We ran ωB97M-V//ωB97X-D3(BJ) on gaseous TeH(iPr) (name: hydrido(isopropyl)tellurium) (remark: not checked against measurements) and found that its vertical ionization energy is 8.13 eV, its AIE is 8.08 eV and its adiabatic EA (anion relaxes to weakly associated fragments) is 0.14 eV.
We ran r2SCAN+rVV10 on a Ti atom (in Cl3Ti; bonded to 3 Cl, and to 2 O and Ru of the surface) of reacted TiCl4 (split into Cl3Ti (on O and Ru) and Cl (on Ru)) on 0.25 ML O(hcp)/Ru(0001)-(2×2) (coverage 0.99 per nm²) (remark: other products may be lower) and found that its shortest Ti–Cl bond is 2.21 Å, its maximum bond distance r_max(Ti–Cl) is 2.47 Å, its minimum Ti–O bond distance to the substrate is 1.83 Å, its longest Ti–O bond length to the surface is 1.89 Å, its Ti–Ru(surf) bond length is 2.67 Å and its z − z(top heavy atom of the adsorbate-free surface) is 1.4 Å.
We ran transition-state theory on optB88-vdW//r2SCAN+rVV10 on the reaction O-H* + MoO2Cl2 → O-MoO2Cl* + HCl at a full inhibitor layer of pyridine (bound by pyridine → pyridine*; 2.1 per nm²), less one molecule per cell, on amorphous SiO2 surface with an OH density of 4.1 nm⁻² (1.45 nm² cell, gas at 10 Pa) (remark: not checked against measurements; one patch of a glass that a learned potential made; the slab has a lower form; with estimated vibrations) and found that its log10(r_net / s⁻¹) per site at 250 °C, competing reactions neglected is 1.2, its log10(r_net / s⁻¹) per site at 400 °C, competing reactions neglected is 0.9 and its log10(r_net / s⁻¹) per site at 550 °C, competing reactions neglected is 0.7.
When the short-circuited Mo(110)/Pca2_1-Hf0.5Zr0.5O2(001)/Mo(110) heterostructure (8 cation planes thick, ordered alloy, bcc Mo strained to fit the film, abrupt single-domain model, polarization counted from cubic fluorite) is calculated with PBEsol on r2SCAN+rVV10 geometries (remark: not checked against measurements), the normal component of the electric field within the film (negative if directed against the polarisation) is -1.2 MV/cm.
When OCHNCH(O)CO(ads) → OCHNCHCO(ads) + O(ads) on the Cu(111) surface is calculated with r2SCAN+rVV10//rev-vdW-DF2 (remark: the same calculation in rev-vdW-DF2 missed its lab check), the forward activation barrier from the adsorbed reactant is 0.78 eV.
We ran RPBE//rev-vdW-DF2 on the reaction CH3CH2CH2CH* → CH3CH2CH2C* + H* on Ni/Si-terminated NiSi(111) (remark: not checked against measurements) and found that its reaction energy relative to isolated adsorbed species, without coadsorbate interactions is 0.10 eV.
When the SiH2Br/W(110) adsorption system is calculated with rev-vdW-DF2, the smallest bond length between Si of the adsorbate and W of the surface is 2.49 Å, the smallest bond length between H of the adsorbate and W of the surface is 1.84 Å, the maximum Si–H bond distance in the adsorbate is 1.77 Å and the adsorbate Si–Br bond length is 2.23 Å.
We ran DFT-r2SCAN on an O atom (bonded to 3 Zn; to 4 Zn without the defect; 3.87 Å from the defect) at interstitial H (charge -1; as a hydroxyl; nearest metals Ga at 2.3 Å, Zn at 2.4 Å, Zn at 2.5 Å, Zn at 2.6 Å and Zn at 2.6 Å) in amorphous In-Ga-Zn oxide (In:Ga:Zn = 1:3:6) (remark: such values missed their lab check; a learned potential made the glass; metals trap two of the electrons, and in HSE06 such forms are almost never as stable as charge +1; includes a lasting rearrangement of the glass) and found that its C_Q(¹⁷O) is -1.81 MHz and its η (EFG) is 0.28.
We ran rev-vdW-DF2//r2SCAN+rVV10 on the reaction SiMe(NMe2)3 → SiMe(NMe2)2* + NMe2* (SiMe(NMe2)3 = tris(dimethylamino)(methyl)silane) on pristine TiN(100) (1.16 nm² cell) (remark: not checked against measurements) and found that its ΔE_rxn (separated reactants → adsorbed products) is -0.88 eV.
We ran rev-vdW-DF2 on the surface step Al(CH3)2Cl* + RhCl(CO)2* → Al(CH3)2Cl2* + Rh(CO)2* on the Al/Rh-terminated (110) face of RhAl (remark: this method puts whole depositions too far uphill) and found that its reaction energy relative to isolated adsorbed species, without coadsorbate interactions is -0.29 eV.
When an In atom (bonded to 6 O; 3.88 Å from the defect) at an O vacancy (charge +2; the missing O was bonded to 4 In and 1 Ga; nearest metals Ga at 2.2 Å, In at 2.2 Å, In at 2.4 Å, In at 2.5 Å and In at 2.6 Å) in a-InGaO (In:Ga = 3:1) is calculated with DFT-r2SCAN (remark: such values missed their lab check, which had only other elements; a learned potential made the glass; includes a lasting rearrangement of the glass), the C_Q (e²qQ/h) of ¹¹⁵In is 231 MHz and the η (EFG) is 0.68.
We ran DFT-HSE06 on self-trapped holes (a peroxide at charge +2) in amorphous Ga-Zn oxide (Ga:Zn = 1:2) (on atoms within a few Å of an O site at the top of the valence band, originally bonded to Zn at 1.81 Å, Zn at 1.89 Å, Zn at 1.89 Å) (remark: a learned potential made the glass; not checked against measurements, and a related check on crystals missed; one site in one model) and found that its charge-state transition level (+2/0) under the CBM is 2.02 eV and its charge-state transition level (+2/0) referenced to the VBM is 0.78 eV.